Computed values

| compound | space group | functional | calculated smallest direct band-gap energy Eg,dir [eV] | calculated Eg^SOC [eV] |
|---|---|---|---|---|
| Zn3Se2S | Cc | HSE06 | 2.68 | 2.58 |